Computed values

GFN1-xTB (tight binding) gives ordered Ge0.7Si0.3 (R3m) (biaxial ε∥ = +0.8%, (10-10) plane) (remark: doubtful: the gap is so narrow that the bands may be inverted) an electron band mass of 0.38 mₑ.
DFT (PBEsol) gives the yttrium gallium oxide Y3GaO6 (Cmc2_1) (+1% [001] uniaxial strain) an electron band mass of 0.45 mₑ.